Simulation summary

* Ni5Si3 [P63/mcm], neutral Ni vacancy (5-fold site), 32-atom cell: HSE06 (remark: doubtful: the average over energy may be far from the value at the Fermi level itself, and can even change the other way) DOS within ~0.4 eV of EF 0.253 states/eV per atom
* Hf2IrSi2 [C2/m], aluminum at the silicon position, 1 in 12: SOGGA DOS within ~0.4 eV of EF 0.354 states/eV per atom
* MgAg14Al [Amm2], neutral H interstitial, 32-atom cell: PBEsol DOS within ~0.4 eV of EF 0.291 states/eV per atom
* Ag3SiTe4 [Pmn21]: rMS-RPBEl DOS within ~0.4 eV of EF 0.479 states/eV per atom
* Mg2Ni4C [I41/amd]: BLYP DOS within ~0.4 eV of EF 0.525 states/eV per atom
* W2Ir3RhAl2 [I4mm]: r2SCAN DOS within ~0.4 eV of EF 0.278 states/eV per atom, shear modulus (VRH average) 177.3 GPa, Young's modulus (Voigt–Reuss–Hill average) 442.2 GPa, ΔE_mix vs. P4/mmm WRh2Al and P4/mmm WIr2Al -4.531 meV atom⁻¹, Poisson's ratio (Voigt–Reuss–Hill average) 0.247, speed of sound (longitudinal, polycrystalline) 5.701 km/s
* HfZr2 [P-62m], tantalum at the zirconium position (next to 6 Hf and 6 Zr), 25% Ta: LAK DOS within ~0.4 eV of EF 1.040 states/eV per atom
* MnVFe16Pd6 [Fmmm]: r2SCAN (remark: doubtful) DOS within ~0.4 eV of EF 0.811 states/eV per atom, spin polarization P close to the Fermi level -66.37 %, maximum atom-resolved spin moment 3.665 Bohr magnetons
* ScAg5 [P4/mmm], cadmium at the silver position (next to 10 Ag), 1 in 20: HSE06 DOS within ~0.4 eV of EF 0.352 states/eV per atom
* CoIrF6 [R-3], neutral Co-on-Ir antisite, 32-atom cell: SOGGA DOS within ~0.4 eV of EF 0.843 states/eV per atom, spin polarization P close to the Fermi level -58.21 %, total magnetization of the cell 19.87 Bohr magnetons, maximum atom-resolved spin moment 2.981 Bohr magnetons
* ZrInSb2 [Amm2], neutral hydrogen at an interstitial site, 24-atom cell: HSE06 DOS within ~0.4 eV of EF 0.273 states/eV per atom
* Sr2ZrTaO6 [P-1], In substituting for Ta, 1 in 4: PBEsol DOS within ~0.4 eV of EF 0.157 states/eV per atom
* α-Ta5Si3 [I4/mcm], Pb substituting for Si (9-fold site), 16.7% Pb: BEEF-vdW DOS within ~0.4 eV of EF 0.400 states/eV per atom
* Fe4CoNi3Pt4 [Imm2]: r2SCAN DOS within ~0.4 eV of EF 0.568 states/eV per atom, spin polarization P close to the Fermi level -51.44 %, maximum atom-resolved spin moment 3.240 Bohr magnetons, ΔE_mix vs. P63/mmc FeCoPt and P63/mmc FeNiPt 0.142 meV atom⁻¹
* OsO2BrCl [Fmm2]: r2SCAN+D3(BJ) (remark: doubtful: the average over energy may be far from the value at the Fermi level itself, and can even change the other way) DOS within ~0.4 eV of EF 0.657 states/eV per atom
* BaCd2 [Imma], rubidium at the barium position, 1 in 8: vdW-DF3-opt1 DOS within ~0.4 eV of EF 0.762 states/eV per atom